Simulation summary

Q: What does r2SCAN give for La5Ni2Au2 (Cmce)?
A: The worst-axis resistivity scaling figure of merit ρ_0 × λ is 29.5 ×10⁻¹⁶ Ω m².

Task: estimate the r2SCAN result for Ga3Ti12Zn (P4/mmm).
Answer: formation energy per atom -0.28 eV per atom

Task: estimate the r2SCAN result for HgO2Yb (R-3m).
Answer: size of the spin moment per ytterbium atom with spin-orbit interaction included 0.73 μ_B

Task: estimate the r²SCAN+rVV10 result for anti-Ruddlesden-Popper Ba4OSb2.
Answer: formation energy per atom -1.81 eV per atom